[r2SCAN+rVV10] Cu₂ZnIn₂S₅ (Cm), (312) face: surface energy σ = 0.7 J/m²
[HSE06 with spin-orbit coupling] LaAlTeO₆ (P3̄1c): offset of the lowest direct bandgap above the fundamental bandgap (HSE06 hybrid functional with spin–orbit interaction) = 0.17 eV, Eg(HSE06) − Eg(HSE06+SOC) = 0.00 eV
[r2SCAN+rVV10] Pb₈Sn₇WTe₁₆ (Cm): elastic shear modulus = 20 GPa, Young's modulus = 52 GPa
[r2SCAN] Ag₂MgO₄ (I4₁/a): calculated density = 6.34 g cm⁻³, signed distance to the hull of all other phases (positive above) = 89 meV per atom, atomization energy per atom = 3.53 eV/atom